First-principles data

1. Cd2Mg5Te7 in R3m: MACE-MPA-0 (machine-learned potential) C44 10.00 GPa, isotropic Poisson ratio (VRH) 0.344, polycrystalline P-wave velocity 3.422 km s⁻¹, transverse sound velocity v_t of the polycrystalline aggregate 1.670 km s⁻¹, Debye temperature derived from elastic moduli 170.6 K
2. orthorhombic AlCuPtAg in #47: GGA-PBEsol volume 14.2 Å³ per atom